DFT results

| crystal | space group | functional | remark | result |
|---|---|---|---|---|
| CuInS2(103) (I-42d)/Cu2HgGeS4(103) (I-42m) junction | - | r²SCAN+rVV10 with HSE06 band edges | - | VBM of CuInS2 relative to Cu2HgGeS4 -0.0468 eV; CBM of CuInS2 relative to Cu2HgGeS4 0.0583 eV |
| interface of Si1−xGex (x = 0.875) with Ge, (110) orientation, at the in-plane lattice constant of Ge | - | HSE06 with spin–orbit coupling | - | CBM of Ge relative to Si0.125Ge0.875 0.0377 eV; VBM of Si0.125Ge0.875 relative to Ge -0.0884 eV; calculated bandgap of Si0.125Ge0.875 0.767 eV; calculated bandgap of Ge 0.716 eV |
| GeS/GaSe van der Waals heterostructure | - | r²SCAN+rVV10 with HSE06 band edges | this method failed a lab check: barrier for holes | VBM of GaSe relative to GeS -0.881 eV |
| CrTiC2 | #194 | r2SCAN | - | mean atomic volume 9.1 Å³/atom |